Calculated properties

Calculations on In8PAs3Sb4 (space group Pmm2) with GAM yield a theoretical energy gap between occupied and unoccupied states of 0.000 eV.

Calculations on tetragonal Al3NbRh2(1 1 0) surface (space group P4/mmm) (slab thickness = 4.2 Å) with MS-PBEl (remark: doubtful: it includes the strain energy of another functional's geometry) yield a surface energy of 2.0 J/m^2.

Calculations on cubic ordered Ba0.5Sr0.25Ca0.25(1 1 0) surface (space group F-43m) (slab thickness = 13.3 Å) with r2SCAN+SOC yield an electron work function of 2.5 eV.

Calculations on tetragonal Co4Ga5Rh (space group P4/mmm) with PBEsol yield a min. optical phonon freq. at Γ (imag. as negative) of 73.07 cm^-1.

Calculations on hexagonal MoP4TaW2(11-20) surface (space group P-6m2) (slab thickness = 8.1 Å) with SOGGA yield a density of states within about 0.2 eV of the Fermi energy of 0.804 states/eV per atom.

With WC, we obtain for hexagonal AgCuSr(11-20) surface (space group P-6m2) (slab thickness = 13.4 Å) (remark: doubtful: it includes the strain energy of another functional's geometry) a surface energy of 0.8 J/m^2.

Calculations on the (101) surface of Rb2TeO2F4 (space group I4/m) (5.1 Å film) with SevenNet-l3i5 (machine-learned potential) (remark: doubtful) yield a surface energy of 0.1 J/m^2.

With BEEF-vdW, we obtain for a neutral Nb-on-Sb antisite in Nb5GaSb2 (space group C2/c) (32-atom cell, from the pure elements) (remark: doubtful: it includes the strain energy of another functional's geometry) a ΔEf of 1.3 eV.

With r2SCAN, we obtain for tetragonal IrNi5Pt4(1 0 1) surface (space group P4/mmm) (slab thickness = 10.6 Å) a density of states within about 0.2 eV of the Fermi energy of 0.948 states/eV per atom, a spin polarization near the Fermi level of -30.64 % and a maximum spin magnetic moment on a single atom of 1.140 μ_B.

With GFN1-xTB (tight binding), we obtain for As substituting for C (site 2 of 2) in 4H-SiC (space group P63mc) (1 in 36) a theoretical largest eigenvalue gap in the neighborhood of the Fermi level of 2.315 eV and a theoretical energy gap between occupied and unoccupied states of 0.000 eV. Measurements on undoped SiC (4H, P63mc) find a band gap of 3.3 eV (approximate).

With PBEsol, we obtain for RuTlF6 (space group R-3m) an average volume per atom of 16 A^3/atom.

Calculations on a sheet of PH4Br (space group P4/nmm) (1 layer) with TASK yield a CBM depth below vacuum of 0.9 eV.